{"compound": "θ-Al2O3", "space_group": "C2/m", "system": "F on O's site next to a vacancy of Al, in its lowest form at each charge", "method": "DD-r2SCAN", "remark": "not checked against measurements", "relaxation volume for q = -2, EF at the VBM [Å3]": -2.6, "relaxation volume at charge -2, Fermi level at the bottom of the conduction band [Å3]": -17.1, "linear strain dependence of the formation energy under in-plane biaxial tension on (001), defect charge -2, Fermi level pinned at the valence band edge [meV/%]": 240, "rate of change of formation energy with axial tensile strain, stress applied along [100] only, charge -2, electron chemical potential at the valence band maximum [meV/%]": -46}
{"compound": "diamond (C)", "system": "Sn-vacancy complex, at the energy minimum of the migration path", "method": "DFT-HSE06", "remark": "depends on the cell's size; the same calculation in r2SCAN missed its lab check", "relaxation volume for q = -2, EF at the VBM [Å3]": 11.3, "relaxation volume at charge -2, Fermi level at the bottom of the conduction band [Å3]": 9.6}
{"compound": "beta-Si₃N₄", "space_group": "P6₃/m", "system": "C at an interstitial site, at the energy minimum of the migration path", "method": "DFT-HSE06", "remark": "not checked against measurements", "relaxation volume for q = -2, EF at the VBM [Å3]": 9.0, "relaxation volume at charge -2, Fermi level at the bottom of the conduction band [Å3]": 4.6}
{"compound": "cubic Y2O3", "space_group": "Ia-3", "system": "interstitial Na, in the lowest form on its migration path", "method": "DFT-PBEsol", "remark": "a rival form or path lies close; not checked against measurements", "relaxation volume for q = +1, EF at the VBM [Å3]": 7.0, "relaxation volume at charge +1, Fermi level at the bottom of the conduction band [Å3]": 11.1}